Computed values

Ti3MoN4 (R-3m), +3% isotropic strain within the (0001) plane
functional: r2SCAN meta-GGA
lattice parameter a: 3.085 Å
unit cell dimension c: 29.08 Å
mass per unit volume: 6.145 g/cm³
average nearest-neighbor distance: 2.141 Å
shortest center-to-vertex distance in the Ti coordination polyhedron: 2.124 Å
longest Ti bond length in the first coordination shell: 2.155 Å

Fe3IrSi4 (R3)
functional: r2SCAN meta-GGA
lattice parameter a: 6.401 Å
unit cell dimension c: 7.837 Å
mass per unit volume: 8.457 g/cm³
average nearest-neighbor distance: 2.302 Å

CdNiC2O6 (R-3)
functional: r2SCAN meta-GGA
lattice parameter a: 4.757 Å
unit cell dimension c: 15.52 Å
mass per unit volume: 4.770 g/cm³
average nearest-neighbor distance: 1.465 Å

TiRh (P4/mmm)
functional: r2SCAN meta-GGA
remark: doubtful: the cell's symmetry or starting geometry may have kept it from a lower structure
lattice parameter a: 3.165 Å
unit cell dimension c: 2.955 Å
lab value: a = 2.95, c = 3.36 Å (tetragonally distorted CsCl type)